First-principles data

As-doped a-Ti0.50Si0.50/Si contact (sample 3, dopant on Si site 1 in plane 4, with 4 Si neighbors)
functional: PET-MAD (a learned potential, unrelaxed)
ΔE_seg (bulk reference): 0.214 eV

oxygen adlayer formed by exposing Zr(0001) to 3 langmuirs of O2 at 600 K
functional: kinetic Monte Carlo on BEEF-vdW (Quantum ESPRESSO)
atomic oxygen coverage Θ: 0.36 ML

In for Ge in plane 2 (site 3, with 2 Ge and 2 Si as neighbours) at a contact of amorphous Ti0.50(Si,Ge)0.50 on Si0.5Ge0.5, sample 17
functional: r²SCAN (our DFT code, unrelaxed, spin orbit: False)
ΔE_seg (bulk reference): -0.43 eV
ΦBn shift: 0.376 eV

arsenic dopant replacing germanium at site 3 of atomic plane 3 (coordinated by 1 Ge and 3 Si) at the interface between Si0.5Ge0.5 and amorphous Ti0.50(Si,Ge)0.50, sample 11
functional: r²SCAN (VASP, relaxed, k points: 4)
ΔE_seg (bulk reference): -0.514 eV
ΦBn shift: -0.953 eV
volume change on adding the dopant: 0.917 Å3

Cl-doped Rh Σ11(113) grain boundary (substitution at the loose site)
functional: r2SCAN
segregation energy per defect: -1.64 eV
γGB: -1.68 J/m²
excess volume ΔV/A: 2.89 angstrom
specific GB resistivity γ: 1.401 fΩ m²

tin atom replacing germanium at site 4 (atomic plane 3, 4 Si in the first coordination shell) in sample 2 of the junction between Si0.5Ge0.5 and amorphous Ni0.50(Si,Ge)0.50
functional: HSE06+SOC
ΔE_seg (bulk reference): -0.103 eV
ΦBn shift: 0.00553 eV

Si hopping along Si⁴⁺-O-Si⁴⁺ in amorphous SiO2 with an oxygen vacancy (across 27: Si-O-Si 132°) at -5.0% strain
functional: PET-MAD (a learned potential)
E_f (relative to the atom in c-Si): 2.67 eV
energy difference for the hop (final minus initial): -0.344 eV

Σ5(310) grain boundary in Mo with C at interstitial site 2 (3-fold supercell)
functional: PET-MAD (a learned potential)
segregation energy per defect: -2.17 eV
excess volume ΔV/A: 0.275 angstrom

B for Si in plane 3 (site 3, with 4 Si as neighbours) at a contact of amorphous Ti0.50(Si,Ge)0.50 on Si0.5Ge0.5, wide sample 6
functional: r²SCAN (VASP, relaxed)
ΔE_seg (bulk reference): -0.0806 eV
ΦBn shift: 0.260 eV
volume change on adding the dopant: -16.7 Å3

Ga for Ge in the film (site 10, with 8 Ti and 1 Si as neighbours) at a contact of amorphous Ti0.62(Si,Ge)0.38 on Si0.5Ge0.5, sample 1
functional: r2SCAN
volume change on adding the dopant: 0.371 Å3
residual energy (dopant removed): 0.00028 eV
residual volume change after dopant removal (absolute value): 0.031 Å3

O* on Ru(0001)
functional: r²SCAN (VASP, four layers)
ΔE_ads(O, θ = 1/4 ML): -3.03 eV
ΔE_ads(O, 1/4 → 1/2 ML): -2.40 eV
adsorption energy of oxygen on increasing the coverage from 1/2 to 1 ML: -1.82 eV
work-function change Δφ at 1/4 monolayer: 0.20 eV

Σ5 twist (100) grain boundary in Mo with its roomy atom taken out, in a 2-fold cell
functional: PET-MAD (a learned potential)
segregation energy per defect: -0.324 eV
γGB: 2.50 J/m²
excess volume ΔV/A: 0.220 angstrom

Σ5(210) grain boundary in Co with B in hole 1 and H in hole 2 and B in hole 3
functional: PET-OMATPES (a learned potential)
segregation energy per defect: -1.13 eV
γGB: -2.43 J/m²
excess volume ΔV/A: 0.928 angstrom

Be hopping along Si³⁺-O-Si³⁺ at a Si(111)/SiO2 interface, model E (across 1: Si-O-Si 114°) at -1.5% strain
functional: PET-MAD (a learned potential)
E_f (relative to the atom in c-Si): 0.187 eV
migration energy barrier: 0.758 eV

Cu Σ5(210) GB (S_i at site 1, O_Cu at the expanded site, Cu vacancy at the compressed site)
functional: PET-MAD (a learned potential)
segregation energy per defect: -0.761 eV
γGB: -0.259 J/m²
excess volume ΔV/A: 2.22 angstrom

F-doped W Σ7(123) GB (interstitial position 3, 2-fold supercell)
functional: PET-MAD (a learned potential)
segregation energy per defect: -3.23 eV
excess volume ΔV/A: 0.516 angstrom